- In3Ga5P2As6 (space group P1, No. 1), neutral P monovacancy (site 2 of 2), 32-atom cell, from the pure elements: PET-MAD-S 1.6 (machine-learned potential) defect formation energy 2.96 eV
- Ga6PSb5 (space group Pm), neutral Ga vacancy (site 2 of 6), 24-atom cell, from the pure elements: r²SCAN defect formation energy 2.79 eV
- Ca3Au9Sn2 (space group C2/m), neutral Au-on-Sn antisite, 28-atom cell, from the pure elements: r²SCAN defect formation energy 0.14 eV
- Y6As5Bi (space group C2/m, No. 12), neutral O interstitial defect, 36-atom cell, from the pure elements: LDA (remark: doubtful: it includes the strain energy of another functional's geometry) defect formation energy -2.36 eV
- Pd5Au2Zn2 (space group C2/m, No. 12), neutral Pd monovacancy (next to 3 Au, 6 Pd and 3 Zn), 36-atom cell, from the pure elements: PET-OMat-S (machine-learned potential) defect formation energy 1.17 eV
- Mg8ScPt6 (space group R-3), neutral C interstitial, 30-atom cell, from the pure elements: PET-OMat-S (machine-learned potential) defect formation energy 2.52 eV
- YScGe2O7 (space group C2), neutral O vacancy (site 2 of 4), 33-atom cell, from the pure elements: HSE06 defect formation energy 4.19 eV
- Ta5W3 (space group P4/mmm, No. 123), neutral antisite W on the Ta sublattice (site 1 of 3), 32-atom cell, Ta-rich: PBEsol defect formation energy 0.24 eV